Compound & System & Method & Result \\
\hline
product complex of the gas-phase silylation Co(tmeda)Cl2 + SiH4 → Co(tmeda)(SiH3)Cl + HCl & quartet; tmeda: tetramethylethylenediamine & ωB97X-D3(BJ) & Co-Cl distance (bond that the reaction breaks) 3.75 Å; Co-Cl Mayer bond order (bond that the reaction breaks) 0.05; H-Si distance (bond that the reaction breaks) 4.10 Å; H-Si Mayer bond order (bond that the reaction breaks) 0.00; Co-Si distance (bond that the reaction forms) 2.40 Å; Co-Si Mayer bond order (bond that the reaction forms) 0.92 \\
the transition state of the gas-phase silylation Co(tmeda)Cl2 + Si2H6 → Co(tmeda)(SiH3)Cl + SiH3Cl & quartet path; tmeda: tetramethylethylenediamine & ωB97X-D3(BJ) & Co-Cl distance (breaking bond) 2.73 Å; Co-Cl Mayer bond order (breaking bond) 0.25; Si-Si distance (breaking bond) 2.54 Å; Si-Si Mayer bond order (breaking bond) 0.58; Co-Si distance (forming bond) 2.57 Å; Co-Si Mayer bond order (forming bond) 0.46 \\
Co(tmeda)Cl2 + BH3 → CoH(tmeda)Cl + BH2Cl ligand-transfer reaction in the gas phase & tmeda: tetramethylethylenediamine & ωB97X-D3(BJ) & Co-Cl distance (reacting bond in the first reactant) 2.21 Å; Co-Cl Mayer bond order (reacting bond in the first reactant) 0.85; Hirshfeld charge on the Co in the first reactant 0.26 e; B-H distance (reacting bond in the second reactant) 1.20 Å; B-H Mayer bond order (reacting bond in the second reactant) 0.98; Hirshfeld charge on the B in the second reactant 0.18 e \\
gaseous CoClBr2⁺ & quartet, rearranged, cation of: dibromochlorocobalt & ωB97X-D3(BJ) & Co-Cl distance 2.064 Å; shortest Co-Br distance 2.548 Å \\
gaseous CoCl2(tmeda)⁻ & triplet, anion of: dichloro(tetramethylethylenediamine)cobalt & ωB97X-D3(BJ) & Co-Cl distance (center to ligand) 2.347 Å; Co-N distance (center to ligand) 2.238 Å; Cl-Co-Cl angle 149 degrees; smallest Cl-Co-N angle 101 degrees; largest Cl-Co-N angle 102 degrees; N-Co-N angle 84 degrees \\
gaseous CoCl2(NCMe) & name: (acetonitrile)dichlorocobalt & ωB97X-D3(BJ) & Co-Cl distance (center to ligand) 2.158 Å; Co-N distance 2.050 Å; Cl-Co-Cl angle 149 degrees; smallest Cl-Co-N angle 104 degrees; largest Cl-Co-N angle 107 degrees \\
the reactant complex of the gas-phase abstraction CoCl2 + H → CoCl + HCl & triplet & ωB97X-D3(BJ) & Co-Cl distance (bond that the reaction breaks) 2.08 Å; Co-Cl Mayer bond order (bond that the reaction breaks) 1.06; H-Cl distance (bond that the reaction forms) 2.56 Å; H-Cl Mayer bond order (bond that the reaction forms) 0.06 \\
gas-phase silylation Co(tmeda)Cl2 + SiH4 → Co(tmeda)(SiH3)Cl + HCl & tmeda: tetramethylethylenediamine & ωB97X-D3(BJ) & Co-Cl distance (reacting bond in the first reactant) 2.21 Å; Co-Cl Mayer bond order (reacting bond in the first reactant) 0.85; Hirshfeld charge on the Co in the first reactant 0.26 e; H-Si distance (reacting bond in the second reactant) 1.48 Å; H-Si Mayer bond order (reacting bond in the second reactant) 0.96 \\
gas-phase transition structure for abstraction by H from CoCl2, forming CoCl and HCl & triplet PES & ωB97X-D3(BJ) & Co-Cl distance (breaking bond) 2.13 Å; Co-Cl Mayer bond order (breaking bond) 0.86; H-Cl distance (forming bond) 1.73 Å; H-Cl Mayer bond order (forming bond) 0.32 \\
gaseous CoCl2(tmeda) & tmeda: tetramethylethylenediamine & PBE0-D3(BJ) & Co-Cl distance (centre to ligand) 2.201 Å; Co-N distance (centre to ligand) 2.127 Å; intrinsic atomic orbital charge on the central Co 1.18 e; Bader charge on the central Co 1.18 e \\
gaseous CoCl(CO)2⁻ & doublet, anion of: dicarbonylchlorocobalt & ωB97X-D3(BJ) & Co-Cl distance 2.212 Å; Co-C distance (center to ligand) 1.764 Å; C-Co-C angle 96 degrees; C-Co-Cl angle 132 degrees \\